Task: estimate the PBEsol result for In2GaN2As (P3m1).
Answer: formation energy 0.10 eV/atom

Task: estimate the r2SCAN-L result for MgYCu4 (F-43m).
Answer: formation energy -0.23 eV/atom

Q: What does r2SCAN give for SrPb₂SnTe₄ (P2/m, No. 10)?
A: The formation energy is -0.81 eV/atom.

Task: estimate the LAK result for InGeSb2 (R-3m).
Answer: formation energy 0.16 eV/atom

Q: What does PBEsol give for Nb₅Ru (P4/mmm, No. 123)?
A: The formation energy is -0.13 eV/atom.

Q: What does rVV10 give for In₃TeS₂ (C2/m, No. 12)?
A: The formation energy is -0.50 eV/atom.

Task: estimate the r2SCAN result for Cd3ZnHgSe4Te (Cm).
Answer: formation energy -0.62 eV/atom

Q: What does r2SCAN give for SrAu₂InSn (Imm2, No. 44)?
A: The formation energy is -0.52 eV/atom.

Task: estimate the HSE06 result for TaHfC₂ (R3m, No. 160).
Answer: formation energy -0.63 eV/atom

Task: estimate the OFR2 result for Ti₄CoPd (P4/mmm, No. 123).
Answer: formation energy -0.38 eV/atom

Q: What does optB88-vdW give for ZnIn₄P₄S (R3m, No. 160) (remark: doubtful: it includes the strain energy of another functional's geometry)?
A: The formation energy is -0.33 eV/atom.

Q: What does r2SCAN give for La2YScO8 (Cm)?
A: The formation energy is -3.09 eV/atom.